Calculated properties

Compound; Case; Functional; Remark; Result
clean W(110) surface; "reaction [C3H5O]* + Hf(NMe2)4 → NMe2* + [C3H5O]Hf(NMe2)3 (Hf(NMe2)4 = tetrakis(dimethylamido)hafnium) at a full inhibitor layer of acetone (bound by acetone → C3H5O* + ½ H2; 4.7 per nm²), 10 Pa gas pressure, 1.48 nm² cell"; transition-state theory on optB88-vdW//r2SCAN+rVV10; "not checked against measurements; with estimated vibrations"; "Arrhenius activation energy for reaction from the adsorbed state (250 °C) 1.83 eV; common logarithm of the forward reaction rate coefficient (per second, from the adsorbed state) at 250 °C -9.2; log10(k_rev/s⁻¹) at 250 °C -0.7; Arrhenius activation energy for desorption of the gaseous product at 250 °C 1.24 eV; 250 °C desorption rate constant of the gaseous product, as log10(k/s⁻¹) 10.9; log10 of the reaction probability per impingement at T = 250 °C -20.1"
amorphous HfO2 with 6.7 OH per 100 Å² of surface; "reaction O-H* + GaMe3 → O-GaMe2* + CH4 (GaMe3 = trimethylgallium) at a full inhibitor layer of (dimethylamino)trimethylsilane (bound by SiMe3(NMe2) + H* → SiC3H9* + C2H7N; 2.5 per nm²), 10 Pa gas pressure, 1.19 nm² cell"; transition-state theory on optB88-vdW//r2SCAN+rVV10; "not checked against measurements; one patch of a glass that a learned potential made; with estimated vibrations"; "Arrhenius activation energy for reaction from the adsorbed state (250 °C) 0.55 eV; common logarithm of the forward reaction rate coefficient (per second, from the adsorbed state) at 250 °C 7.9; log10(k_rev/s⁻¹) at 250 °C -4.9; 250 °C desorption rate constant of the gaseous product, as log10(k/s⁻¹) 12.9; log10 of the reaction probability per impingement at T = 250 °C -6.2"
clean Ru(0001) surface; "reaction Ru(tmm)(CO)3 → Ru(tmm)(CO)2* + CO* (Ru(tmm)(CO)3 = tricarbonyl(trimethylenemethane)ruthenium) at a full inhibitor layer of 1-octanethiol (bound by OctSH → C8H17S* + ½ H2; 5.7 per nm²), less one molecule per cell,, 10 Pa gas pressure, 1.57 nm² cell"; transition-state theory on r2SCAN+rVV10; "not checked against measurements; from a constrained structure, not a true saddle; the inhibitors move aside, over an unknown barrier; the reference layer relaxed to a lower form; the top may be a constrained point on the way into the layer; with estimated vibrations"; "Arrhenius activation energy for reaction from the adsorbed state (250 °C) 1.16 eV; log10 A (s⁻¹), reaction from the adsorbed state, 250 °C 12.1; common logarithm of the forward reaction rate coefficient (per second, from the adsorbed state) at 250 °C 0.9; log10(k_rev/s⁻¹) at 250 °C -9.5; log10 of the reaction probability per impingement at T = 250 °C -14.1"
hydroxylated hexagonal La2O3(0001) slab with a surface OH concentration of 10.0 nm⁻²; reaction MoO2Cl2 → MoO2Cl* + Cl*, 10 Pa gas pressure, 1.20 nm² cell; transition-state theory on rev-vdW-DF2//r2SCAN+rVV10; "this method missed its lab check on sticking probabilities; a higher saddle may lie on the way; an unconfirmed saddle; includes a surface proton's move; other bonds change too; the slab has a lower form; the surface has many forms, and lower ones may exist; with estimated vibrations"; "Arrhenius activation energy for reaction from the adsorbed state (250 °C) 0.15 eV; common logarithm of the forward reaction rate coefficient (per second, from the adsorbed state) at 250 °C 12.0; base-10 logarithm of the per-site forward rate in s⁻¹ at 250 °C, assuming no reverse reaction 4.2"
Si(110), with one H on each top Si atom; reaction Si-H* + RuO4 → Si-(RuO4·H)*, 1.25 nm² cell, gas at 10 Pa; transition-state theory on rev-vdW-DF2//r2SCAN+rVV10; "this method missed its lab check on sticking probabilities; a lower path may exist; a lower, reacted state exists; an electron probably moves on adsorption"; "Arrhenius activation energy for reaction from the adsorbed state (250 °C) 0.08 eV; common logarithm of the forward reaction rate coefficient (per second, from the adsorbed state) at 250 °C 11.1"
clean Cu(111) surface; "reaction [C6H6N]* + HfCp2Me2 → Me* + [C6H6N]Hf(C5H5)2Me (HfCp2Me2 = bis(cyclopentadienyl)dimethylhafnium) at a full inhibitor layer of aniline (bound by aniline → C6H6N* + ½ H2; 5.4 per nm²), less one molecule per cell,, 10 Pa gas pressure, 1.48 nm² cell"; transition-state theory on rev-vdW-DF2//r2SCAN+rVV10; "not checked against measurements; a surface atom is drawn up, over an unknown barrier; an inhibitor lifts off the surface, over an unknown barrier; from a constrained structure, not a true saddle; with estimated vibrations"; "Arrhenius activation energy for reaction from the adsorbed state (250 °C) 1.46 eV; common logarithm of the forward reaction rate coefficient (per second, from the adsorbed state) at 250 °C -2.1; log10(k_rev/s⁻¹) at 250 °C 5.5; log10 of the reaction probability per impingement at T = 250 °C -16.1"
amorphous SiO2 with 4.1 OH per 100 Å² of surface; "reaction [C6H5O3P]H* + MoO2Cl2 → [C6H5O3P]MoO2Cl* + HCl at a full inhibitor layer of phenylphosphonic acid (bound by PhPO3H2 + OH* → PC6H6O3* + H2O; 3.4 per nm²), 10 Pa gas pressure, 1.45 nm² cell"; transition-state theory on r2SCAN+rVV10; "not checked against measurements; one patch of a glass that a learned potential made; the slab has a lower form; with estimated vibrations"; "Arrhenius activation energy for reaction from the adsorbed state (400 °C) 1.22 eV; log10 A (s⁻¹), reaction from the adsorbed state, 400 °C 13.2; common logarithm of the forward reaction rate coefficient (per second, from the adsorbed state) at 400 °C 4.1; log10 of the reaction probability per impingement at T = 400 °C -6.1"
bare TiN(100); "reaction Co(CO)3(NO) → O* + C3CoNO3* at a full inhibitor layer of butanethiol (bound by BuSH → C4H9S* + ½ H2; 5.6 per nm²), 1.78 nm² cell, gas at 10 Pa"; transition-state theory on r2SCAN+rVV10; "not checked against measurements; a higher saddle may lie on the way; an unconfirmed saddle; its electronic state is in doubt; the inhibitors move aside, over an unknown barrier; the reference layer relaxed to a lower form; with estimated vibrations"; "Arrhenius activation energy for reaction from the adsorbed state (250 °C) 2.23 eV; common logarithm of the forward reaction rate coefficient (per second, from the adsorbed state) at 250 °C -10.8"
amorphous Al2O3 with 7.2 OH per 100 Å² of surface; "reaction O-H* + MoCl5 → O-MoCl4* + HCl at a full inhibitor layer of acetylacetone (enol) (bound by Hacac + OH* → C5H7O2* + H2O; 3.6 per nm²), less one molecule per cell,, 10 Pa gas pressure, 1.11 nm² cell"; transition-state theory on HSE06-D3(BJ)//r2SCAN+rVV10; "not checked against measurements; from a constrained structure, not a true saddle; one patch of a glass that a learned potential made; the slab has a lower form; the top may be a constrained point on the way into the layer; with estimated vibrations"; "Arrhenius activation energy for reaction from the adsorbed state (400 °C) 0.30 eV; common logarithm of the forward reaction rate coefficient (per second, from the adsorbed state) at 400 °C 9.8; log10 of the reaction probability per impingement at T = 400 °C -2.3"
wurtzite CoO(0001) with 5.7 bridging OH per nm² (a model of native cobalt oxide); reaction Hf(NO3)4 → Hf(NO3)3* + NO3*, 10 Pa gas pressure, 1.40 nm² cell; transition-state theory on optB88-vdW//r2SCAN+rVV10; "r2SCAN+rVV10 missed its lab check on sticking probabilities; a lower path may exist; includes a rearrangement of the surface; the adsorbed molecule has a nearly broken bond; this method nearly closes the oxide's gap"; "Arrhenius activation energy for reaction from the adsorbed state (250 °C) 0.83 eV; common logarithm of the forward reaction rate coefficient (per second, from the adsorbed state) at 250 °C 3.3; base-10 logarithm of the per-site forward rate in s⁻¹ at 250 °C, assuming no reverse reaction 3.2"
amorphous MoO3, OH coverage 4.1 nm⁻² (native MoOx model); "reaction O-H* + Ru(tmm)(CO)3 → O-Ru(CO)3(tmm·H)* (Ru(tmm)(CO)3 = tricarbonyl(trimethylenemethane)ruthenium) at a full inhibitor layer of ethanol (bound by EtOH + OH* → C2H5O* + H2O; 3.4 per nm²), 10 Pa gas pressure, 1.46 nm² cell"; transition-state theory on HSE06-D3(BJ)//r2SCAN+rVV10; "not checked against measurements; from a constrained structure, not a true saddle; one patch of a glass that a learned potential made; with estimated vibrations"; "Arrhenius activation energy for reaction from the adsorbed state (250 °C) 0.84 eV; common logarithm of the forward reaction rate coefficient (per second, from the adsorbed state) at 250 °C 5.1; log10(k_rev/s⁻¹) at 250 °C 2.5; base-10 logarithm of the per-site forward rate in s⁻¹ at 250 °C, assuming no reverse reaction -2.0"
bare Co(0001); "reaction HfCp2Me2 → C12H15Hf* + H* (by C-H scission; HfCp2Me2 = bis(cyclopentadienyl)dimethylhafnium), 0.84 nm² cell, gas at 10 Pa"; transition-state theory on r2SCAN+rVV10; "this method missed its lab check on sticking probabilities; crowded by its periodic images"; "Arrhenius activation energy for reaction from the adsorbed state (250 °C) 0.13 eV; log10 A (s⁻¹), reaction from the adsorbed state, 250 °C 12.3; common logarithm of the forward reaction rate coefficient (per second, from the adsorbed state) at 250 °C 11.1; log10 of the reaction probability per impingement at T = 250 °C 0.0"
hydroxylated monoclinic ZrO2(-111), with 4.5 bridging OH per nm², carrying the product of O-H* + Ru(EtCp)(dmpd) → O-Ru(EtCp)* + Hdmpd; reaction Ru(EtCp)* + H2 → RuH(EtCp)* + H* (with that H on an atom that held the fragment), 1.33 nm² cell, gas at 10 Pa; transition-state theory on HSE06-D3(BJ)//r2SCAN+rVV10; "not checked against measurements; a barrierless path may exist; includes a rearrangement of the surface; the adsorbed and transition states count from slightly different forms of the surface; the reference surface relaxed to a lower form; the surface rearranged as it relaxed; with estimated vibrations"; "Arrhenius activation energy for reaction from the adsorbed state (250 °C) 0.35 eV; common logarithm of the forward reaction rate coefficient (per second, from the adsorbed state) at 250 °C 8.7; base-10 logarithm of the per-site forward rate in s⁻¹ at 250 °C, assuming no reverse reaction -0.1"
bare C54-phase TiSi2(001); reaction Hf(MeCp)2Me2 → Hf(MeCp)2Me* + Me* (Hf(MeCp)2Me2 = dimethylbis(methylcyclopentadienyl)hafnium), 10 Pa gas pressure, 1.57 nm² cell; transition-state theory on r2SCAN+rVV10; "this method missed its lab check on sticking probabilities; includes a rearrangement of the surface; the saddle may be that of another motion; the slab has a lower form"; "Arrhenius activation energy for reaction from the adsorbed state (250 °C) 0.54 eV; log10 A (s⁻¹), reaction from the adsorbed state, 250 °C 11.1; common logarithm of the forward reaction rate coefficient (per second, from the adsorbed state) at 250 °C 5.9; base-10 logarithm of the per-site forward rate in s⁻¹ at 250 °C, assuming no reverse reaction 4.1"
clean TiC(100); "reaction [C4H9S]* + Ru(EtCp)2 → EtCp* + [C4H9S]Ru(EtCp) (Ru(EtCp)2 = bis(ethylcyclopentadienyl)ruthenium) at a full inhibitor layer of butanethiol (bound by BuSH → C4H9S* + H*; 2.5 per nm²), 10 Pa gas pressure, 1.21 nm² cell"; transition-state theory on rev-vdW-DF2//r2SCAN+rVV10; "not checked against measurements; from a constrained structure, not a true saddle; with estimated vibrations"; "Arrhenius activation energy for reaction from the adsorbed state (250 °C) 3.31 eV; common logarithm of the forward reaction rate coefficient (per second, from the adsorbed state) at 250 °C -18.8; log10 of the reaction probability per impingement at T = 250 °C -29.2"
Mo(110), with half a layer of O in threefold hollows (2×1); "reaction [C4H9S]* + HfCl4 → Cl* + [C4H9S]HfCl3* at a full inhibitor layer of butanethiol (bound by BuSH → C4H9S* + ½ H2; 5.0 per nm²), less one molecule per cell,, 1.82 nm² cell, gas at 10 Pa"; transition-state theory on r2SCAN+rVV10; "not checked against measurements; from a constrained structure, not a true saddle; the reference layer relaxed to a lower form; the top may be a constrained point on the way into the layer; with estimated vibrations"; "Arrhenius activation energy for reaction from the adsorbed state (250 °C) 0.34 eV; log10 A (s⁻¹), reaction from the adsorbed state, 250 °C 12.1; common logarithm of the forward reaction rate coefficient (per second, from the adsorbed state) at 250 °C 8.8; log10(k_rev/s⁻¹) at 250 °C -1.5; base-10 logarithm of the per-site forward rate in s⁻¹ at 250 °C, assuming no reverse reaction -0.4"
clean Rh(111) surface; "reaction MoCl5 → MoCl4* + Cl* at a full inhibitor layer of butanethiol (bound by BuSH → C4H9S* + ½ H2; 7.0 per nm²), less one molecule per cell,, 10 Pa gas pressure, 0.99 nm² cell"; transition-state theory on optB88-vdW//r2SCAN+rVV10; "not checked against measurements; an inhibitor lifts off the surface, over an unknown barrier; each molecule is taken to wait as the bound ion; from a constrained structure, not a true saddle; includes a rearrangement of the surface; its electronic state is in doubt; r2SCAN+rVV10's magnetism here may be an artefact; the adsorbed precursor is ionized, so this holds only at about one per cell; the inhibitors move aside, over an unknown barrier; the reference layer relaxed to a lower form; the top may be a constrained point on the way into the layer; with estimated vibrations"; "Arrhenius activation energy for reaction from the adsorbed state (400 °C) 3.87 eV; common logarithm of the forward reaction rate coefficient (per second, from the adsorbed state) at 400 °C -16.8"